With r2SCAN+rVV10, we obtain for Mo(CO)6 adsorbed on a full inhibitor layer of benzotriazole (bound by benzotriazole + OH* → C6H4N3* + H2O; 2.1 per nm²), less one molecule per cell, on non-crystalline SiO$_2$ with 4.1 surface OH groups per square nanometer (1.45 nm² cell) (remark: not checked against measurements; one patch of a glass that a learned potential made; the reference layer relaxed to a lower form; the slab has a lower form) a molecular adsorption energy (negative if bound) of -0.58 eV.